We ran r²SCAN on NaCuS4 [P2/m] and found that its intermediate-to-maximum principal plasma frequency ratio is 0.94 and its red-green coordinate a* minus yellow-blue coordinate b* is -2.
We ran r2SCAN+rVV10 on Ca2TaON2 [P-3m1] and found that its intermediate-to-maximum principal plasma frequency ratio is 1.
We ran r2SCAN+rVV10 on Ca2InS3 (calcium indium sulfide) [I4/mmm] and found that its intermediate-to-maximum principal plasma frequency ratio is 1.
We ran r²SCAN on Li15Cu8Si8 (lithium copper silicide) [R-3m] and found that its intermediate-to-maximum principal plasma frequency ratio is 1.
When Ca5Ga2N4 (calcium gallium nitride) [Cmce] is calculated with r²SCAN, the intermediate-to-maximum principal plasma frequency ratio is 0.20, the mean interband contribution to Im ε between 800 and 2500 nm is 1.0, the mean absorption cross section per unit volume of a small sphere in water at wavelengths from 700 to 1350 nm is 9.5 μm² per μm³ and the mean absorption cross section per unit volume of a small sphere in water at wavelengths from 400 to 700 nm is 7.7 μm² per μm³.
We ran r²SCAN on 1H-CaAlSi [P-6m2] and found that its intermediate-to-maximum principal plasma frequency ratio is 1.
We ran r²SCAN on Zr3NbC2N2 [R-3m] and found that its intermediate-to-maximum principal plasma frequency ratio is 1.
We ran r2SCAN+rVV10 on K2SnBi [P4/mmm] and found that its intermediate-to-maximum principal plasma frequency ratio is 1.
We ran r²SCAN on CaTaN2 [R-3m] and found that its intermediate-to-maximum principal plasma frequency ratio is 1.
We ran r²SCAN on Mg3Pd3Sn2Ge (magnesium palladium tin germanide) [Imm2] and found that its intermediate-to-maximum principal plasma frequency ratio is 0.93.
When KBaBi2O6 (potassium barium bismuth oxide) [Fm-3m] is calculated with r²SCAN, the intermediate-to-maximum principal plasma frequency ratio is 1, the mean interband contribution to Im ε between 800 and 2500 nm is 0.0, the mean absorption cross section per unit volume of a small sphere in water at wavelengths from 700 to 1350 nm is 36.2 μm² per μm³ and the mean absorption cross section per unit volume of a small sphere in water at wavelengths from 400 to 700 nm is 9.6 μm² per μm³.
When CuAu-type NaBi is calculated with r²SCAN, the intermediate-to-maximum principal plasma frequency ratio is 1.